[r²SCAN+U+rVV10, without spin-orbit coupling, averaged at 300 K, over all directions] NiO2 (Fd-3m): ⟨m_h*⟩ = 6.19 m_e
[r²SCAN+rVV10, without spin-orbit coupling, averaged at 300 K, over all directions] PdS2 (R-3m): ⟨m_h*⟩ = 1.39 m_e